First-principles data

According to r2SCAN molecular dynamics, a recoiling O atom in InGaZnO4 (layered, Ga/Zn-ordered structure, axes b < a < c, bonded to 2 Ga and 2 Zn, 182-atom cell at 0 K, kicked along [0.73 1 0.09], 38° from pointing at a bonded neighbour, on a line that passes 0.5 Å from the O atom 3.2 Å ahead) has a peak displacement of the struck atom (11.9 eV recoil) of 2.19 Å, a peak displacement of the struck atom (14.3 eV recoil) of 2.46 Å and a peak displacement of the struck atom (17.2 eV recoil) of 4.26 Å.
At the r2SCAN molecular dynamics level, the As PKA in InGaAs2 (CuAu-ordered ZB, first shell 2 Ga and 2 In, 144 atoms per supercell, 0 K, recoil direction roughly 3° from [1-1-1], 66° off the closest bond, b = 2.3 Å from the As atom 3.7 Å downstream) shows a peak displacement of the struck atom (6.91 eV recoil) of 2.64 Å, a peak displacement of the struck atom (8.29 eV recoil) of 2.96 Å, a peak displacement of the struck atom (9.95 eV recoil) of 3.67 Å, a peak displacement of the struck atom (10.9 eV recoil) of 6.20 Å and a peak displacement of the struck atom (11.9 eV recoil) of 6.27 Å.
According to r2SCAN molecular dynamics, the W PKA in WS2 (2H polytype, coordinated by 6 S, 150-atom supercell, T = 0 K, r2SCAN+rVV10 lattice parameters, recoil direction about 3° from [-1010] and 38° from the direction to a bonded neighbor, impact parameter 1.5 Å with the S atom 1.9 Å ahead) has a peak displacement of the struck atom (6.91 eV recoil) of 0.83 Å, a peak displacement of the struck atom (11.9 eV recoil) of 1.15 Å, a peak displacement of the struck atom (17.2 eV recoil) of 1.39 Å, a peak displacement of the struck atom (24.8 eV recoil) of 1.66 Å, a peak displacement of the struck atom (29.7 eV recoil) of 2.40 Å and a peak displacement of the struck atom (35.7 eV recoil) of 4.07 Å.
At the r2SCAN molecular dynamics level, a recoiling B atom in BN (F-43m) (bonded to 4 N, 184-atom cell at 0 K, kicked about 3° off [-1-1-1], 68° from pointing at a bonded neighbour, on a line that passes 0.2 Å from the N atom 4.7 Å ahead) shows a peak displacement of the struck atom (11.9 eV recoil) of 1.41 Å, a peak displacement of the struck atom (14.3 eV recoil) of 1.62 Å, a peak displacement of the struck atom (17.2 eV recoil) of 1.96 Å, a peak displacement of the struck atom (18.8 eV recoil) of 2.33 Å, a peak displacement of the struck atom (20.6 eV recoil) of 3.14 Å and a peak displacement of the struck atom (22.6 eV recoil) of 3.30 Å.
According to r2SCAN molecular dynamics, the Hf PKA in HfO2 (m-phase baddeleyite, axes a < b < c, monoclinic angle 99°, bound to 7 O, 192-atom cell, 0 K, struck atom sent about 3° off [-100], 46° away from pointing at a bonded neighbour, with an impact parameter of 0.9 Å relative to the O atom 3.4 Å in front) has a peak displacement of the struck atom (35.7 eV recoil) of 3.44 Å, a peak displacement of the struck atom (42.8 eV recoil) of 3.71 Å, a peak displacement of the struck atom (46.9 eV recoil) of 4.62 Å and a peak displacement of the struck atom (51.4 eV recoil) of 4.54 Å.